First-principles data

At the DFT (PBE) level, monoclinic PtNi₃GeSi₃ (No. 6) shows a heat of formation of -0.49 eV/atom.
At the PBE+D3(BJ) level, WTiS3Se (P3m1) shows a heat of formation of -1.01 eV/atom.
At the PET-MAD-S 1.6 (machine-learned potential) level, WTaS2Se2 (P3m1) (remark: doubtful: it includes the strain energy of another functional's geometry) shows a heat of formation of -0.90 eV/atom.
At the rVV10 level, HfTa2NbC4 (R3m) (remark: doubtful: it includes the strain energy of another functional's geometry) shows a heat of formation of -0.67 eV/atom.
At the r2SCAN meta-GGA level, Sn2Si3 (C2/m) shows a heat of formation of 0.12 eV/atom.
At the PET-OMat-S (machine-learned potential) level, trigonal Mg₂Cd₂HgTe₅ (No. 156) shows a heat of formation of -0.57 eV/atom.
According to DFT (PBEsol), orthorhombic W₃TeO₁₂ (No. 47) (remark: doubtful: it includes the strain energy of another functional's geometry) has a heat of formation of -1.81 eV/atom.
At the DFT (PBEsol) level, tetragonal Hf₂WSiO₈ (No. 119) shows a heat of formation of -2.78 eV/atom.